crystal, theory, remark, valence offset (film less substrate) [eV], conduction offset (film less substrate) [eV]
Pca21 PtGeSe(010) on P4/nmm LaCuOS(001), r2SCAN+rVV10 with HSE06 band edges, -, 0.11, -1.85
AgScSe2(10-10) on a Li2O(111) substrate, r2SCAN+rVV10 with HSE06 band edges, -, -0.20, -5.51
ZnGa2O4(110) on a cubic CdS(110) substrate, r2SCAN+rVV10 with HSE06 band edges, -, -1.37, 0.94
AlInAs2(100) [zincblende (110)] on a ZnTe(110) substrate, r2SCAN+rVV10 with HSE06 band edges, not checked against measurements, -0.08, -0.71